The band of the rock of NH2 bonded to Si (mixed with the motion of the slab's own bonds; 7 modes per cell) at the reacting site before the step N-H* + MoF6 → N-MoF5* + HF on β-Si3N4(0001) surface terminated with 6.0 NH2 and 6.0 NH per nm² (1.5 nm² cell) was studied in r²SCAN+rVV10 (remark: such values missed their lab check in r2SCAN+rVV10; other bonds also changed, which the equation doesn't show), where its harmonic wavenumber of the band's lowest mode equals 869 cm-1, its harmonic wavenumber of the band's highest mode equals 910 cm-1, its harmonic wavenumber (as seen by a field normal to the surface) equals 901 cm-1 and its harmonic wavenumber (as seen by a field parallel to the surface) equals 876 cm-1. The band of the rock of CH3 bonded to C (mixed with the C-C stretch of CH3 bonded to C; rock of CH2 bonded to C and N; the 2nd highest in wavenumber of 7 such; 6 modes per cell) at the reacting site after the step O-H* + Hf(NEt2)4 → O-Hf(NEt2)3* + HNEt2 on Q³ α-cristobalite SiO2(101) surface (4.9 SiOH nm⁻²) (1.6 nm² cell) was studied in r²SCAN+rVV10 (remark: such values missed their lab check in r2SCAN+rVV10; the product may have lower forms), where its harmonic wavenumber of the band's lowest mode equals 1077 cm-1 and its harmonic wavenumber of the band's highest mode equals 1124 cm-1. The band of the Ru-O stretch of O bonded to C and Ru (2 modes per cell) at the reacting site after the step Cu(acac)2 → Cu(acac)* + acac* on bare Ru(0001) surface (1.0 nm² cell) was studied in r²SCAN+rVV10 (remark: such values missed their lab check in r2SCAN+rVV10; the product may have lower forms), where its harmonic wavenumber of the band's lowest mode equals 328 cm-1 and its harmonic wavenumber of the band's highest mode equals 342 cm-1. The band of the antisymmetric deformation of SiH3 bonded to Si (4 modes per cell) at the reacting site after the step Si2H6(g) → SiH3* + SiH3* (at two neighbouring top atoms (bare Si and bare Si)) on H/Si(111) (H-capped everywhere but the reacting site) (1.2 nm² cell) was studied in r²SCAN+rVV10 (remark: the product may have lower forms), where its harmonic wavenumber of the band's lowest mode equals 928 cm-1 and its harmonic wavenumber of the band's highest mode equals 942 cm-1. The band of the Al-O stretch of OH bonded to two Al (3 modes per cell) at the reacting site after the step O-H* + HfBr4 → O-HfBr3* + HBr on hydroxylated alpha-Al2O3 (0001) carrying 15.3 × 10¹⁴ bridging OH/cm² (1.4 nm² cell) was studied in r²SCAN+rVV10 (remark: such values missed their lab check in r2SCAN+rVV10; the product may have lower forms; less sure, as it couples to atoms that were held), where its harmonic wavenumber of the band's lowest mode equals 695 cm-1 and its harmonic wavenumber of the band's highest mode equals 709 cm-1. Within r²SCAN+rVV10, the band of the antisymmetric deformation of CH3 bonded to C (4 modes per cell) at the reacting site after the step ZnEt2 → ZnEt* + Et* on bare Ir(111) surface (1.0 nm² cell) (remark: such values missed their lab check in r2SCAN+rVV10; noisy force constants; the product may have lower forms) is found to have a harmonic wavenumber of the band's lowest mode of 1439 cm-1 and a harmonic wavenumber of the band's highest mode of 1478 cm-1. The band of the antisymmetric deformation of SiH3 bonded to Ge (2 modes per cell) at the reacting site after the step SiH4(g) → SiH3* + H* (at the two atoms of one dimer (bare Ge and bare Ge)) on Ge(001)-(2×1):Cl surface (termination intact outside the sites involved) (2.6 nm² cell) was studied in r²SCAN+rVV10 (remark: the product may have lower forms), where its harmonic wavenumber of the band's lowest mode equals 928 cm-1 and its harmonic wavenumber of the band's highest mode equals 934 cm-1.